First-principles data

PtCu6 [R-3] by DFT-r2SCAN -> DOS within ~0.2 eV of EF 0.295 states/eV per atom, shear modulus (VRH average) 55.43 GPa, Hill-averaged Young's modulus 150.5 GPa, elastic stiffness constant C11 274.0 GPa, elastic stiffness constant C12 138.6 GPa, elastic stiffness constant C13 117.8 GPa
GeSi6C [Amm2], uniaxial strain ε = +1.5% along [001] by DFT-PBEsol -> DOS within ~0.2 eV of EF 0.125 states/eV per atom, energy relative to the unstrained structure 1.241 meV atom⁻¹, uniaxial normal stress (compression negative) 1.685 GPa
Ag4FeSc5 [P4/mmm] by DFT-r2SCAN -> DOS within ~0.2 eV of EF 0.714 states/eV per atom, shear modulus (VRH average) 38.26 GPa, Hill-averaged Young's modulus 101.2 GPa, elastic stiffness constant C11 147.6 GPa, elastic stiffness constant C12 56.70 GPa, elastic stiffness constant C13 79.78 GPa
Zn4Pd3CuBa2 [C222], uniaxial [100] strain of +2%, laterally clamped by DFT-PBEsol -> DOS within ~0.2 eV of EF 0.449 states/eV per atom, energy relative to the unstrained structure 1.674 meV atom⁻¹, uniaxial normal stress (compression negative) 1.336 GPa